First-principles data

orthorhombic ZrTe5 in Cmcm by r²SCAN+rVV10 -> number of electrons in occupied 4d states per Zr atom 3.0, occupied Zr 4d band centre relative to E_F -3.02 eV, number of electrons in occupied 5s states per Te atom 1.9, occupied Te 5s band centre relative to E_F -11.70 eV, number of electrons in occupied 5p states per Te atom 4.1, occupied Te 5p band centre relative to E_F -3.35 eV